Simulation summary

rhombohedral Cu3ScSe3 (space group R-3)
functional: DFT-r2SCAN
formation energy from the elements: -0.78 eV per atom

Pb9TiO11 (space group P4)
functional: r2SCAN+rVV10
formation energy from the elements: -1.52 eV per atom

tetragonal Ti2NbBi (space group P4/mmm)
functional: DFT-r2SCAN
formation energy from the elements: -0.17 eV per atom

cubic K6MnF8 (space group Fm-3m)
functional: r2SCAN+U
formation energy from the elements: -2.96 eV per atom

monoclinic LiInSi2O6 (space group C2/c)
functional: DFT-r2SCAN
formation energy from the elements: -2.66 eV per atom

monoclinic TiTaMo (space group Cm), without spin polarization
functional: DFT-r2SCAN
formation energy from the elements: -0.07 eV per atom

Ho2Ni3Si5 (space group Ibam)
functional: DFT-r2SCAN
formation energy from the elements: -0.82 eV per atom

tetragonal Mg7BeAl16Ge8N32 (space group I-42m)
functional: r2SCANh
formation energy from the elements: -1.16 eV per atom

tetragonal Mg4Cu (space group I4/m)
functional: DFT-r2SCAN
formation energy from the elements: -0.01 eV per atom

triclinic Zr7Ta9C16 (space group P-1)
functional: DFT-r2SCAN
formation energy from the elements: -0.87 eV per atom

tetragonal PrSeF (space group P4/nmm)
functional: r2SCAN+rVV10
formation energy from the elements: -3.27 eV per atom

Ca2Al2O5 (space group Ima2)
functional: r2SCAN+rVV10
formation energy from the elements: -3.36 eV per atom
experiment: Ca2Al2O5 (phase not stated): formation enthalpy = -704 kcal/mol (298 K)

monoclinic Cu16Zn8Sn7NbS32 (space group Cm)
functional: r2SCANh
formation energy from the elements: -0.62 eV per atom

hexagonal BaGe3O4 (space group P-62c)
functional: DFT-r2SCAN
formation energy from the elements: -1.80 eV per atom

tetragonal CaBeS2 (space group I-42d)
functional: DFT-HSE06
formation energy from the elements: -1.57 eV per atom

orthorhombic Mg4TeSe2S (space group Pmn21)
functional: DFT-HSE06
formation energy from the elements: -1.35 eV per atom

CsZnI3 (space group Cmc21)
functional: r2SCAN+rVV10
formation energy from the elements: -1.15 eV per atom

Ta2TeSe2 (space group P21/m)
functional: r2SCAN+rVV10
formation energy from the elements: -0.73 eV per atom

tetragonal Ni2AlSi3 (space group P-4m2)
functional: DFT-r2SCAN
formation energy from the elements: -0.48 eV per atom

Ir2Pd (space group P-3m1)
functional: DFT-r2SCAN
formation energy from the elements: 0.07 eV per atom

alpha-Cs2MoO4
functional: r2SCAN+rVV10
formation energy from the elements: -2.32 eV per atom
experiment: formation enthalpy = -1514.6 kJ/mol

tetragonal NiPt2Zn (space group P4/mmm)
functional: DFT-r2SCAN
formation energy from the elements: -0.36 eV per atom

Ti3Rh5 (space group Pbam)
functional: DFT-r2SCAN
formation energy from the elements: -0.84 eV per atom

orthorhombic AlTa2O6 (space group Cmmm), without spin polarization
functional: DFT-r2SCAN
formation energy from the elements: -3.06 eV per atom